Calculated properties

(100) ordered NiGe0.75Si0.25 surface (Pm, #6), outermost layer Ge, subsurface Ni
functional: DFT-r2SCAN
WF: 4.69 eV

(110) AgZn2AlSe4 surface (I-42m, #121), outermost layer AgAlSe2, subsurface Se, from the bulk band edges
functional: DFT-r2SCAN
ionisation energy: 5.82 eV

alpha-germanium(IV) nitride, V_Ge defect, Wyckoff 6c, x = 0.09, y = 0.83, z = 0.3, at equilibrium with the competing phases the host would decompose into
functional: r2SCAN with HSE06 band edges
remark: further charges may be stable
defect formation energy ΔH_D,q (q = +2, E_F = E_V): 4.65 eV
defect formation energy ΔH_D,q (q = +1, E_F = E_V): 5.68 eV
defect formation energy ΔH_D,q (q = 0, E_F = E_V): 6.55 eV
defect formation energy ΔH_D,q (q = -1, E_F = E_V): 9.20 eV
defect formation energy ΔH_D,q (q = -2, E_F = E_V): 12.00 eV
defect formation energy ΔH_D,q (q = -3, E_F = E_V): 14.90 eV

La2Pd2O5 (P42/m), O vacancy, site 2e at 0 0 0.25, in the growth that favours it most
functional: r2SCAN with HSE06 band edges
remark: further charges may be stable
midgap formation energy: 2.35 eV